[HSE06 hybrid DFT] Ir3Cr (Pmmn), neutral Ir vacancy defect (site 2 of 2), 32-atom supercell, Cr-rich conditions (remark: doubtful: it includes the strain energy of another functional's geometry): defect formation enthalpy ΔH_f = 2.91 eV